Calculated properties

Within DFT (r2SCAN), 1H-CaAlSi is found to have an incompressibility of 61 GPa.
Within DFT (PBE), SmScSi [P4/nmm] is found to have an incompressibility of 71 GPa.
EuPt2Cd2 [I4/mmm] was studied in DFT (r2SCAN), where its incompressibility equals 91 GPa.
Within DFT (r2SCAN), CaScSiB7 [Pmc2_1] is found to have an incompressibility of 150 GPa.